Calculated properties

Q: What does harmonic transition-state theory on optB88-vdW//rev-vdW-DF2 give for the surface reaction AlH(CH$_3$)$_2$Cl(a) → AlH(CH$_3$)Cl(a) + CH$_3$(a) over Al-terminated TiAl(110) (γ phase) (remark: the same calculation in rev-vdW-DF2 missed its lab check on barriers; a lower path, on which other bonds change too, may exist; further bonds break past the saddle)?
A: The log10 of the backward rate constant in s⁻¹ (300 °C, per site at unit coverages) is 8.4.

Task: estimate the harmonic transition-state theory on rev-vdW-DF2 result for the reaction NbH3(cyclo[CCHCHCHCH])(Cp)* → NbH3(Cp)* + cyclo[CCHCHCHCH]* on Si-terminated NbSi2(10-12) (remark: this method missed its lab check on barriers; the surface itself rearranges).
Answer: log10 of the backward rate constant in s⁻¹ (300 °C, per site at unit coverages) -5.5

Q: What does harmonic transition-state theory on RPBE//rev-vdW-DF2 give for the reaction hfac* + CH3CH2OH* → Hhfac* + CH3CH2O* on Cu(111) (Hhfac: hexafluoroacetylacetone (enol), hfac: hexafluoroacetylacetonate)?
A: The log10 of the backward rate constant in s⁻¹ (300 °C, per site at unit coverages) is 2.4.

Task: estimate the harmonic transition-state theory on r²SCAN+rVV10//rev-vdW-DF2 result for Al–CH$_3$CH(CH$_2$)CH$_3$ bond cleavage in Al(CH$_3$CH(CH$_2$)CH$_3$)2Cl* giving Al(CH$_3$CH(CH$_2$)CH$_3$)Cl* + CH$_3$CH(CH$_2$)CH$_3$* on the Al termination of Al$_3$Ta(110) (remark: the same calculation in rev-vdW-DF2 missed its lab check on barriers).
Answer: log10 of the backward rate constant in s⁻¹ (300 °C, per site at unit coverages) 12.4 and log10 of the reaction probability per collision from the gas (300 °C) 0.0

Q: What does harmonic transition-state theory on r²SCAN+rVV10//rev-vdW-DF2 give for breakdown of B2 already adsorbed on mixed aluminum/cobalt-terminated CoAl(110) into 2 adsorbed boron atoms (remark: the same calculation in rev-vdW-DF2 missed its lab check on barriers; the saddle has no imaginary mode on a rigid slab; the energy of spin polarization is rev-vdW-DF2's; the slab's lower magnetic state isn't used)?
A: The log10 of the backward rate constant in s⁻¹ (300 °C, per site at unit coverages) is 2.2.

Q: What does harmonic transition-state theory on rev-vdW-DF2 give for the decomposition of surface-bound C$_2$H$_2$ to surface-bound CHC and H on Mo(110) with 10.7 coadsorbed O atoms per nm² (surface cell area 1.12 nm²) (remark: this method missed its lab check on clean surfaces' barriers; the layer rearranges into a lower form than its reference; the layer has a lower arrangement that the search missed; the layer rearranges into a higher form than its reference, and a lower one may exist)?
A: The log10 of the backward rate constant in s⁻¹ (300 °C, per site at unit coverages) is 5.7.

Q: What does harmonic transition-state theory on RPBE//rev-vdW-DF2 give for splitting of chemisorbed SiF$_2$I$_2$ into adsorbed SiF$_2$I and an iodine adatom on Si-terminated NiSi$_2$(111)?
A: The log10 of the backward rate constant in s⁻¹ (300 °C, per site at unit coverages) is -0.1 and the log10 of the reaction probability per collision from the gas (300 °C) is -11.2.

Q: What does harmonic transition-state theory on r²SCAN+rVV10//rev-vdW-DF2 give for the elementary step Si$_3$H$_8$* + * → SiH$_3$SiH$_2$* + SiH$_3$* on Si-terminated Mo$_3$Si(110) (remark: the same calculation in rev-vdW-DF2 missed its lab check on barriers; an adsorbate has partly split; an earlier saddle may be higher; it probably has a faster way to split)?
A: The log10 of the backward rate constant in s⁻¹ (300 °C, per site at unit coverages) is -2.1.

Task: estimate the harmonic transition-state theory on optB88-vdW//rev-vdW-DF2 result for the reaction Ni(tmeda)(CH3)Cl* → Ni(tmeda)Cl* + CH3* on Al/Ni-terminated NiAl(110) (tmeda: tetramethylethylenediamine) (remark: the same calculation in rev-vdW-DF2 missed its lab check on barriers; the saddle has no imaginary mode on a rigid slab).
Answer: log10 of the backward rate constant in s⁻¹ (300 °C, per site at unit coverages) 7.3

Task: estimate the harmonic transition-state theory on RPBE//rev-vdW-DF2 result for the reaction Al(CH3)2(Cp)* → Al(CH3)(Cp)* + CH3* on Al-terminated Al3Ti(110) (remark: no saddle was found on the path; a reactant or product has no intact minimum).
Answer: log10 of the backward rate constant in s⁻¹ (300 °C, per site at unit coverages) 9.4

Q: What does harmonic transition-state theory on optB88-vdW//rev-vdW-DF2 give for the reaction SiF2I2* → SiF2I* + I* on Ru/Si-terminated CsCl-type RuSi(110) (remark: the same calculation in rev-vdW-DF2 missed its lab check on barriers; it probably has a faster way to split)?
A: The log10 of the backward rate constant in s⁻¹ (300 °C, per site at unit coverages) is -4.0 and the log10 of the reaction probability per collision from the gas (300 °C) is 0.0.

Q: What does harmonic transition-state theory on rev-vdW-DF2 give for the reaction AlHI* → AlH* + I* on Al/Rh-terminated RhAl(110) (remark: this method missed its lab check on barriers)?
A: The log10 of the backward rate constant in s⁻¹ (300 °C, per site at unit coverages) is 6.9.

Task: estimate the harmonic transition-state theory on r²SCAN+rVV10//rev-vdW-DF2 result for the reaction cyclo[CCHCHCHCH]* → cyclo[CCCHCHCH]* + H* on Al/Sc-terminated Al3Sc(111) precovered with 13.8 Al per nm² (surface cell area 1.16 nm²) (remark: the same calculation in rev-vdW-DF2 missed its lab check on clean surfaces' barriers; the surface itself rearranges; an adsorbed state may be short-lived).
Answer: log10 of the backward rate constant in s⁻¹ (300 °C, per site at unit coverages) 6.3

Task: estimate the harmonic transition-state theory on optB88-vdW//rev-vdW-DF2 result for dissociation of adsorbed SiI$_3$OC(CH$_3$)(CHC(CH$_3$)(O)) into adsorbed SiI$_2$OC(CH$_3$)(CHC(CH$_3$)(O)) and an adsorbed I atom on the Si-terminated (111) surface of CoSi$_2$ (remark: the same calculation in rev-vdW-DF2 missed its lab check on barriers).
Answer: log10 of the backward rate constant in s⁻¹ (300 °C, per site at unit coverages) -4.0 and log10 of the reaction probability per collision from the gas (300 °C) 0.0

Q: What does harmonic transition-state theory on RPBE//rev-vdW-DF2 give for scission of chemisorbed Ta(CO) into adsorbed Ta and adsorbed CO on Si-terminated TaSi$_2$(10-12)?
A: The log10 of the backward rate constant in s⁻¹ (300 °C, per site at unit coverages) is 9.4.

Task: estimate the harmonic transition-state theory on r²SCAN+rVV10//rev-vdW-DF2 result for the reaction Ta(HN(CH3)2)(N(CH3)2)3(NH2)* → Ta(N(CH3)2)3(NH2)* + HN(CH3)2* on N-terminated ε-TaN(10-11) (remark: the same calculation in rev-vdW-DF2 missed its lab check on barriers; only an estimate, as no saddle converged; a reactant or product has no intact minimum).
Answer: log10 of the backward rate constant in s⁻¹ (300 °C, per site at unit coverages) -13.0

Q: What does harmonic transition-state theory on optB88-vdW//rev-vdW-DF2 give for the surface reaction SiCl$_2$SiCl$_3$(a) → SiCl$_3$(a) + SiCl$_2$(a) on (Sc,Si)-terminated ScSi(010) in the c < a < b axis convention (remark: the same calculation in rev-vdW-DF2 missed its lab check on barriers; the program warned about an electronic state; only an estimate, as no saddle converged; further bonds break past the saddle)?
A: The log10 of the backward rate constant in s⁻¹ (300 °C, per site at unit coverages) is 0.1.

Task: estimate the harmonic transition-state theory on r²SCAN+rVV10//rev-vdW-DF2 result for Ru(PF$_2$)(PF$_3$)* → Ru(PF$_3$)* + PF$_2$* on Ru(0001) (remark: the same calculation in rev-vdW-DF2 missed its lab check on barriers; a bond is so stretched that an adsorbate may be little more than its pieces; a ligand is bound by another atom than usual).
Answer: log10 of the backward rate constant in s⁻¹ (300 °C, per site at unit coverages) 4.3

Q: What does harmonic transition-state theory on rev-vdW-DF2 give for the reaction Rh(PF3)4* → Rh(PF3)3* + PF3* on Rh(111) (remark: this method missed its lab check on barriers; a bond is so stretched that an adsorbate may be little more than its pieces)?
A: The log10 of the backward rate constant in s⁻¹ (300 °C, per site at unit coverages) is -3.3.

Task: estimate the harmonic transition-state theory on r²SCAN+rVV10//rev-vdW-DF2 result for SiCl$_3$I* → SiCl$_2$I* + Cl* on C49 TiSi$_2$(021) (Si-terminated, a < c < b setting) (remark: the same calculation in rev-vdW-DF2 missed its lab check on barriers; the surface itself rearranges; a bond is so stretched that an adsorbate may be little more than its pieces).
Answer: log10 of the backward rate constant in s⁻¹ (300 °C, per site at unit coverages) -5.4

Task: estimate the harmonic transition-state theory on rev-vdW-DF2 result for cleavage of iodine from surface-bound SiIOH, with SiOH and I both staying adsorbed, on tetragonal WSi$_2$(112) terminated by silicon (remark: this method missed its lab check on barriers; a lower minimum than the products' lies just after the saddle).
Answer: log10 of the backward rate constant in s⁻¹ (300 °C, per site at unit coverages) 9.5

Q: What does harmonic transition-state theory on r²SCAN+rVV10//rev-vdW-DF2 give for the Al(C$_2$H$_5$)$_3$ + IrF$_6$ → Al(C$_2$H$_5$)$_3$F + IrF$_5$ reaction with all species adsorbed on Al/Ir-terminated IrAl(110) (remark: the same calculation in rev-vdW-DF2 missed its lab check on barriers; a bond is so stretched that an adsorbate may be little more than its pieces; the barrier may be far too high, as the path may not begin at the reactant's lowest pose; only an estimate, as no saddle converged)?
A: The log10 of the backward rate constant in s⁻¹ (300 °C, per site at unit coverages) is -16.3.

Q: What does harmonic transition-state theory on optB88-vdW//rev-vdW-DF2 give for the reaction MoO$_2$Cl$_2$* + SiCl$_3$* → MoO$_2$Cl* + SiCl$_4$* on the Si-terminated tetragonal MoSi$_2$(112) surface (remark: the same calculation in rev-vdW-DF2 missed its lab check on barriers; the surface itself rearranges; further bonds break past the saddle)?
A: The log10 of the backward rate constant in s⁻¹ (300 °C, per site at unit coverages) is 1.7.

Task: estimate the harmonic transition-state theory on optB88-vdW//rev-vdW-DF2 result for the reaction N(CH3)2* + N2H4* → HN(CH3)2* + NH2NH* on Mo/N-terminated β-Mo2N(001) (remark: the same calculation in rev-vdW-DF2 missed its lab check on barriers).
Answer: log10 of the backward rate constant in s⁻¹ (300 °C, per site at unit coverages) 7.8